According to r²SCAN+rVV10, a ferroelectric Pca2_1 Hf0.5Zr0.5O2(001) film sandwiched between Ti-terminated TiN(111) electrodes under short-circuit conditions (8 cation planes thick, ordered alloy, rock-salt TiN strained to fit the film, abrupt single-domain model, polarization counted from cubic fluorite, with 1/6 O removed for each outermost cation at its top interface, polarized away from the top interface) (remark: not checked against measurements; the film became distorted at an interface) has a normalized out-of-plane polarization P/P_bulk in the middle of the film of 92 %.